Computed values

Crystal & Space group & System & Theory & Remark & Shortest distance between two atoms [Å] \\
\hline
Ti2Ta & P6/mmm & (10-11) surface, 6.8 Å film & r²SCAN & doubtful: the cells may differ in a second way, such as a distortion that only some of them made, so their differences needn't come from the stated change & 2.622 \\
Sn5PbSe6 & C2/m, monoclinic & - & r²SCAN & - & 2.978 \\
Ni2Pt2CoMn & P2/m, monoclinic & - & r²SCAN & - & 2.574 \\
Al5InAs6 & C2, monoclinic & - & r²SCAN & - & 2.453 \\
CdMg2Te3 & Cc, monoclinic & - & HSE & - & 2.796 \\
BaSnNb2O8 & C2/m & - & HSE & - & 1.770 \\
W2SrO6 & C2/m, monoclinic & - & HSE & - & 1.869 \\
Sn3In8 & C2/m, monoclinic & - & r²SCAN & - & 3.268 \\
ZnRh2La2 & C2/c, monoclinic & - & r²SCAN & - & 2.611 \\
Ga2PSb & Cm & - & HSE & - & 2.362 \\
Ca2Ga3Al & Cm & - & r²SCAN & - & 2.628 \\
CuRhSe4 & P2/m, monoclinic & - & r²SCAN & - & 2.373 \\
MnCr2V(110) slab & F-43m, cubic & thickness t = 4.0 Å & r²SCAN & doubtful: the cells may be in different spin or electronic states, so their differences needn't come from the stated change & 2.533 \\
Hf4NbC2N3 & Cm & - & r²SCAN & - & 2.202 \\
CdAg2GeSe3Te & Cm, monoclinic & - & HSE & - & 2.379 \\
Ga6Ag5Mg & C2/m, monoclinic & - & r²SCAN & - & 2.766 \\
Zn7Ag5La & C2, monoclinic & - & GGA-PBEsol & - & 2.555 \\
Ta2MoGe2Si4 & C2 & - & r²SCAN & - & 2.527 \\
Bi2La4AsN2 & C2/m, monoclinic & - & r²SCAN & - & 2.254 \\
SnGe2Te6 & C2/c, monoclinic & - & r²SCAN & - & 2.605 \\
HoNa3Cl6 & P21/c, monoclinic & - & GGA-PBEsol & - & 2.592 \\
GaNi2S3 & Cc, monoclinic & - & r²SCAN & - & 2.170 \\
FePdNi4 & C2/m & - & r²SCAN & - & 2.461 \\
Ga3P2As & C2/m, monoclinic & - & r²SCAN & - & 2.213 \\